crystal, space group, case, theory, remark, result
WSi2 (tungsten silicide), I4/mmm, "Rh solute, rich limits from the elemental reference phases or the onset of spontaneous vacancy formation, neglecting secondary compound phases", RPBE on r²SCAN geometries, the same calculation in r2SCAN missed its lab check; may not be converged with the cell's size; this route is in doubt, "equilibrium E_a for W-vacancy-assisted diffusion from the ground-state site, W-rich 8.91 eV; activation energy for Si-vacancy-mediated diffusion at equilibrium under W-rich conditions, referenced to the most stable site 2.56 eV; activation energy for W-vacancy-mediated diffusion at equilibrium under Si-rich conditions, referenced to the most stable site 8.00 eV; equilibrium E_a for Si-vacancy-assisted diffusion from the ground-state site, Si-rich 4.38 eV"
WC (tungsten carbide), P-6m2, "Y solute, rich limits from the elemental reference phases or the onset of spontaneous vacancy formation, neglecting secondary compound phases", RPBE on r²SCAN geometries, the same calculation in r2SCAN missed its lab check; may not be converged with the cell's size; this route is in doubt, "equilibrium E_a for W-vacancy-assisted diffusion from the ground-state site, W-rich 8.83 eV; activation energy for W-vacancy-mediated diffusion at equilibrium under C-rich conditions, referenced to the most stable site 8.42 eV"